First-principles data

pristine rutile TiO$_{2}$(110), recoil ejection of O from the surface, kick 50° from the outward normal at a random open azimuth to the outermost O, which has 2 O-Ti bonds to the surface, 1.15 nm² cell at 0 K, single trajectory after a 11.1 eV recoil | r²SCAN molecular dynamics | local magnetic moment in the atomic spheres of the O at 7.31 fs: 0.00 Bohr magnetons | local magnetic moment in the atomic spheres of the O at 17.29 fs: 0.78 Bohr magnetons | local magnetic moment in the atomic spheres of the O at 34.46 fs: 1.04 Bohr magnetons | local magnetic moment in the atomic spheres of the O at 59.36 fs: 1.35 Bohr magnetons | local magnetic moment in the atomic spheres of the O at 83.94 fs: 1.48 Bohr magnetons